{"formula": "amorphous InGaZnO4", "case": "Ga atom (bonded to 4 O at 1.82 to 1.84 Å), defect-free, quenched sample 7", "xc": "LAK on r2SCAN geometries", "remark": "such values missed their lab check; a learned potential made the glass", "⁷¹Ga quadrupolar coupling constant C_Q [MHz]": -4.8}